## cadmium(II) telluride [P3m1], neutral cadmium vacancy (V<sub>Cd</sub>), calculated in a cell of 36 atoms
PBE0 results
largest atomic spin magnetic moment: 0.168 μB

## CoNiSi<sub>4</sub> [Pmmn], substitutional gallium impurity at the silicon site (Ga<sub>Si</sub>) (10-fold site), 1 of 16 replaced
PBEsol results
energy of substitution: 0.53 eV

## aluminium nitride, 2D slab
revPBE+D3(BJ) results
IP: 5.20 eV

## Sn<sub>2</sub>GeSeTe<sub>2</sub> [P3m1]
PET-MAD-S 1.6 (machine-learned potential) results
bulk modulus B<sub>0</sub>: 27 GPa

## Ba<sub>5</sub>Si<sub>3</sub> [P4/ncc]
PBE results
remark: doubtful: the average over energy may be far from the value at the Fermi level itself, and can even change the other way
N(E) within ~0.4 eV of E<sub>F</sub>: 0.559 states/eV per atom

## TiPt<sub>2</sub>S<sub>2</sub>Se<sub>4</sub> [P3m1], neutral selenium-on-platinum antisite defect (Se<sub>Pt</sub>) (next to 3 S and 3 Se), calculated in a cell of 36 atoms
PBE+D3(BJ) results
N(E) within ~0.4 eV of E<sub>F</sub>: 0.329 states/eV per atom

## La<sub>2</sub>NiO<sub>4</sub> [Fmmm]
r2SCAN results
net magnetization: 0.17 μB/atom

## rocksalt potassium fluoride, (110) surface, t<sub>film</sub> = 5.6 Å
PBE+D3(BJ) results
E<sub>vac</sub> − E<sub>CBM</sub>: 1.07 eV

## Y<sub>3</sub>Lu<sub>2</sub>AlO<sub>9</sub> [P31m]
LDA (VWN) results
remark: doubtful: it includes the strain energy of another functional's geometry
E<sub>mix</sub> (ref. YLuO<sub>3</sub> and YAlO<sub>3</sub>, both P3m1): -57.62 meV/atom

## hcp Ge [P63/mmc], (0001) surface, 5.0 Å film
PBEsol results
mean NN distance: 2.793 angstrom
film thickness (nucleus to nucleus): 2.230 angstrom
closest atom–atom distance: 2.793 angstrom

## InBSb2 [P-4m2]
PBEsol results
unit-cell edge length a: 4.057 angstrom
cell length c: 6.173 angstrom

## CoPd<sub>3</sub>Ni<sub>2</sub> [C2/m]
LDA results
unit-cell edge length a: 13.46 angstrom
b-axis lattice constant: 2.629 angstrom
cell length c: 4.409 angstrom
ρ: 11.07 g/cm3
mean NN distance: 2.553 angstrom
conventional-cell β: 107.7 deg

## InGaAlAs3 [P3m1], (11-20) surface, 6.2 Å film
HSE06 results
computed lowest direct band-gap energy E<sub>dir</sub>: 1.274 eV

## NaHTeO<sub>4</sub> [P2<sub>1</sub>/c], substitutional mercury impurity at the sodium site (Hg<sub>Na</sub>), 1 of 4 replaced
SevenNet-l3i5 (machine-learned potential) results
energy of substitution: 2.89 eV

## K<sub>3</sub>AuGe<sub>4</sub> [Pmmn], (100) surface, t<sub>film</sub> = 16.4 Å
PBEsol results
mean NN distance: 2.799 angstrom
film thickness (nucleus to nucleus): 15.80 angstrom
closest atom–atom distance: 2.539 angstrom

## NiCu3 [R-3m]
LDA results
ΔE<sub>f</sub>: 0.00 eV atom⁻¹

## wurtzite boron nitride, neutral boron vacancy (V<sub>B</sub>), calculated in a cell of 48 atoms
revTPSS results
remark: doubtful: the moment doesn't fit the electron count, so bands are partly filled on this k-mesh
computed widest band gap in the vicinity of the Fermi level: 4.386 eV
computed gap between the highest occupied and lowest unoccupied levels: 0.000 eV
measured: undoped BN (hexagonal, P63/mmc): band gap 6.4 eV (approximate)

## ZrPtSSe<sub>3</sub> [P3m1], neutral zirconium vacancy (V<sub>Zr</sub>), 24-atom simulation cell, with respect to the elemental phases
PET-OMat-S (machine-learned potential) results
remark: doubtful: it includes the strain energy of another functional's geometry
E<sub>form</sub>: 6.38 eV

## B6As [R-3m], (0001) surface, 7.9 Å film
r2SCAN results
remark: doubtful: it includes the strain energy of another functional's geometry
surface formation energy: 2.71 J/m²

## CoNiGeSi [P2<sub>1</sub>], (100) surface, t<sub>film</sub> = 9.2 Å
PBEsol results
electron work function: 4.80 eV

## MgZn5O6 [P3m1], neutral O interstitial, 36-atom cell
r2SCAN results
maximum host-atom displacement: 0.816 angstrom

## In<sub>2</sub>Ga<sub>4</sub>P<sub>3</sub>Sb<sub>3</sub> [Pmm2], neutral oxygen interstitial (O<sub>i</sub>), 24-atom simulation cell, with respect to the elemental phases
PBEsol results
E<sub>form</sub>: -1.79 eV

## BaNa9 [P-6m2]
PBE results
volume per atom: 40.0 Å³ per atom

## lutetium sesquisulfide [R-3c]
r2SCAN results
average ε<sub>∞</sub>: 5.790
long-wavelength index of refraction (isotropic average): 2.406
birefringence (n<sub>e</sub> − n<sub>o</sub>): -0.015